First-principles data

triclinic Al<sub>3</sub>Be<sub>12</sub>Mg<sub>12</sub>P<sub>47</sub>Si<sub>22</sub> in P1, no. 1 | LAK | energy relative to competing phases: 97 meV per atom
orthorhombic Ag<sub>5</sub>In<sub>2</sub>Mn (010) surface in Pmm2, no. 25, slab: large | RPBE | ΔE<sub>ads</sub>(CO) at the RPBE level: -0.71 eV